Simulation summary

Mo₂CrNiSi₆P₁₂ (P31m), temperature: 300; Boltzmann equation in PET-MAD, on a structure that the potential relaxed and DFT didn't; coherence fraction κ_C/κ_L at 300 K (MLIP, BTE): 8.07 %; 4ph share of the total scattering rate of heat-carrying phonons at 300 K (phonon BTE with an ML potential): 5.1 %; Λ_50 at 300 K (phonon BTE, MLIP): 19.6 nm; a-axis lattice thermal conductivity at 300 K (BTE, machine-learned potential): 5.44 W/(m·K); phononic thermal conductivity κ_ph parallel to the crystallographic b axis at 300 K from the BTE with a machine learning potential (MLP): 5.44 W/(m·K); c-axis lattice thermal conductivity at 300 K from the Boltzmann transport equation with a machine-learned potential: 1.03 W/(m·K)
LuYPt₆ (Fm3̄m); r2SCAN; magnetic moment per atom: 0.0 Bohr magnetons per atom
Y8Pt8O27 (C2); r2SCAN; magnetic moment per atom: 0.0 Bohr magnetons per atom
NaAsS₂ (Cc); r²SCAN, static, by perturbation theory; static powder d_eff: 27.50 pm/V; maximum static SHG coefficient for parallel polarizations: 63.60 pm/V
nickel(II) dichromate (NiCr₂O₇) (P1̄); r²SCAN+U; E_form: -1.5 eV/atom
CuAl2-type iron distannide; r2SCAN; shear modulus of elasticity: 61 GPa; modulus of elasticity in tension: 147 GPa
TaWSi4 (P4/mmm); r²SCAN+rVV10; E_form: -0.4 eV/atom
Li₂IrAs (F4̄3m); r2SCAN; shear modulus of elasticity: 33 GPa; modulus of elasticity in tension: 91 GPa
La₂Ti₄O₁₁ (P2₁); HSEsol; magnetic moment per atom: 0.0 Bohr magnetons per atom
zinc titanium nitride (ZnTiN₂) (P4̄m2); r2SCAN; computed smallest direct band-gap energy E_g,dir: 3.09 eV
LiGdSiO₄ (I4̄); HSE06 (remark: the magnetic order is undecided); magnetic moment per atom: 1.0 Bohr magnetons per atom
ScSbTe (P4/nmm); r²SCAN+rVV10; shear modulus of elasticity: 34 GPa; modulus of elasticity in tension: 89 GPa